According to optB86b-vdW, As2 S2 Te1 (Cm) has a volume of 26 Å³/atom.
According to r²SCAN+rVV10, O4 Sn1 Te1 (P2_1) has a net moment of 0.0 μB/atom.
According to r²SCAN, As3 Ba1 Sr5 (P1) has a volume of 36 Å³/atom.
According to a test of r²SCAN's magnetic order (no splitting calculated), As1 Mn2 O5 (C2/c) has a mean altermagnetic splitting in HSE06 of 0.000 eV.
At the GGA-PBEsol level, Ir1 Os1 Ti3 (P4mm) shows an energy of formation of -0.7 eV/atom.
According to r²SCAN, the (0001) Co9 Ta2 Ti1 surface (P-3m1) has a work function of 5.1 eV.
According to r²SCAN, Se5 Sn2 Sr1 (C2/c) (non-spin-polarized) has a density of 5.21 g/cm³ and a cohesive energy of 3.48 eV/atom.
At the r²SCAN+rVV10 level, the (011) surface of MgAlBO4 (Pnma) shows a surface energy of 1.8 J/m2.